DFT results

near-interface V_O at Si(001)/SiO2, interface model 2, 1.4 Å into the Si from interface 1, total charge 0, reaction: Si-Si + H2 → Si-H + H-Si
functional: r²SCAN + transition-state theory with a kT/h prefactor
remark: one path at one site in one model; may include a change elsewhere in the stack; not checked against measurements
log10 of the reverse-reaction rate per second with zero-point vibrational energy correction, 125 °C: -8.5
log10 of the reverse-reaction rate per second with zero-point vibrational energy correction, 400 °C: 0.5